According to transition-state theory on optB88-vdW//r2SCAN+rVV10, MoCl5 adsorbed on a full inhibitor layer of aniline (bound by aniline → C6H6N* + ½ H2; 2.7 per nm²), less one molecule per cell, on clean (110) surface of tungsten (surface cell area 1.48 nm², p = 10 Pa) (remark: not checked against measurements; with estimated vibrations) has a log₁₀ of the equilibrium fractional surface coverage of the undissociated molecule at 400 °C, reactions excluded of 0.0.

At the transition-state theory on optB88-vdW//r2SCAN+rVV10 level, (cyclopentadienyl)tris(dimethylamido)hafnium adsorbed on TiN(111), with a full layer of NH in the places of the next N (0.93 nm² cell, gas at 10 Pa) (remark: not checked against measurements) shows a log₁₀ of the equilibrium fractional surface coverage of the undissociated molecule at 250 °C, reactions excluded of -5.5.

According to transition-state theory on ωB97M-V//r2SCAN+rVV10, MoO2Cl2 adsorbed on a full inhibitor layer of phenol (bound by phenol + OH* → C6H5O* + H2O; 4.1 per nm²), less one molecule per cell, on amorphous SiO2 with 4.1 OH per nm² (1.45 nm² cell, gas at 10 Pa) (remark: not checked against measurements; one patch of a glass that a learned potential made; the slab has a lower form; with estimated vibrations) has a log₁₀ of the equilibrium fractional surface coverage of the undissociated molecule at 400 °C, reactions excluded of -8.9.

At the transition-state theory on rev-vdW-DF2//r2SCAN+rVV10 level, MoCl5 adsorbed on a full inhibitor layer of aniline (bound by aniline + OH* → C6H6N* + H2O; 4.6 per nm²) on hydroxylated monoclinic HfO2(-111), with 2.3 terminal OH and 2.3 bridging OH per nm² (1.31 nm² cell, gas at 10 Pa) (remark: not checked against measurements; with estimated vibrations) shows a log₁₀ of the equilibrium fractional surface coverage of the undissociated molecule at 400 °C, reactions excluded of -9.5.